| formula | space group | system | theory | remark | result |
|---|---|---|---|---|---|
| Ta8Nb2Pt | C2/m | - | DFT (PBEsol) | - | calculated band gap Eg 0.00 eV |
| cubic Zr3TiO8 | P-43m | (001)-plane biaxial strain: +1.2% | DD-r²SCANH | - | calculated band gap Eg 5.50 eV |
| L10 TiRh | - | -3% axial strain in the [001] direction | DFT (PBEsol) | - | mean magnitude of the group velocity on the Fermi surface 3.392 10⁵ m/s; uniaxial tensile stress (negative in compression) -2.967 GPa |
| Y4Al5Zn | Amm2 | +1% uniaxial strain along [100] | HSE06 hybrid DFT | - | electronic density of states near the Fermi level (within about 0.2 eV) 0.611 states/eV per atom; strain energy per atom 0.872 meV atom⁻¹; uniaxial tensile stress (negative in compression) 1.286 GPa |
| tetragonal Rb2MnI4 | I4/mmm | - | DFT (PBEsol) | not the ground state | lowest zone-center optical phonon frequency (negative if imaginary) 27.59 cm-1 |
| trigonal SnPt2SSe5 | P3m1 | (0001) plane strained biaxially by -3.6%, remaining dimensions unchanged | HSE06+D3 | doubtful | calculated band gap Eg 0.78 eV |
| trigonal La2GeBr2 | P-3m1 | applied [1-100]–[11-20] shear of +1.12% | rev-vdW-DF2 | doubtful | average electron effective mass 0.29 m_e |
| orthorhombic Hf5Si | Cmmm | external pressure of 5 GPa | r2SCAN meta-GGA | - | cell length a 4.204 angstrom; b 13.58 angstrom; c lattice constant 4.091 angstrom; crystallographic density Dx 13.09 g/cm3; average nearest-neighbor distance 2.934 angstrom; avg. NN distance at the Hf site (12 neighbors) 3.030 angstrom |
| tetragonal Ni2B | I4/mcm | applied [001]–[100] shear of +6.75% | DFT-LDA | - | electronic density of states near the Fermi level (within about 0.2 eV) 0.606 states/eV per atom |
| rhombohedral In2Li2SrP2 | R-3m | - | rMS-RPBEl | - | mean atomic volume 22.3 Å³/atom |
| tetragonal Li2PbCrO4 | I-42m | - | PBEsol+DMFT | - | highest long-lived on-site d-electron moment in the paramagnetic (PM) phase 1.861 Bohr magnetons; maximum instantaneous local moment of a d shell 2.226 Bohr magnetons |
| orthorhombic SnGeO4 | Cmmm | (100)-plane biaxial strain: +1.2% | sX-LDA | - | calculated band gap Eg 2.60 eV |